Within BEEF-vdW, a Lu_Yb center in YbHg (Pm-3m, no. 221) (1/16 substitution) (remark: doubtful) is found to have a DOS within ~0.4 eV of EF of 0.513 states/eV per atom.
La2Mn4RhB4 (Fmmm, no. 69) was studied in MACE-MPA-0 (machine-learned potential), where its atomic volume equals 13.4 Å^3/atom.
Within r2SCAN meta-GGA, a Ga_Sc^× center (next to 2 Au and 5 Ga) in Sc4AuGa3 (Pmm2, no. 25) (32-atom supercell) is found to have a DOS within ~0.4 eV of EF of 0.692 states/eV per atom.
Within MACE-MPA-0 (machine-learned potential), Hf3RuZn2 (P4/mmm, no. 123) is found to have a Hill-averaged shear modulus GH of 54.60 GPa, an isotropic Young's modulus in the Voigt–Reuss–Hill (VRH) scheme of 144.0 GPa, an elastic stiffness c11 of 188.0 GPa, an elastic stiffness c12 of 117.8 GPa, an elastic stiffness c13 of 102.3 GPa and an elastic stiffness c33 of 172.3 GPa.
A (110)-oriented surface of CoPtCuAl5 (P4mm, no. 99) (10.0 Å thick film) was studied in r2SCAN meta-GGA, where its surface energy equals 1.45 J/m2.
Ca6IrAg5 (Cmmm) was studied in HSE06 hybrid DFT, where its DOS within ~0.4 eV of EF equals 0.471 states/eV per atom.
Zr2Si (P-62m, no. 189) was studied in r2SCAN meta-GGA, where its unit-cell parameter a equals 7.382 Å, its cell parameter along the c axis equals 3.782 Å, its calculated density equals 5.876 g/cm3, its average nearest-neighbor distance ⟨dNN⟩ equals 2.787 Å and its separation of the closest pair of atoms equals 2.675 Å. Experimentally, Zr2Si (C16, I4/mcm) has a density of 6 g/cm³.
Within MACE-MPA-0 (machine-learned potential), Mg2Au3Ag3Hg (Cm, no. 8) is found to have a bulk elastic modulus of 81 GPa.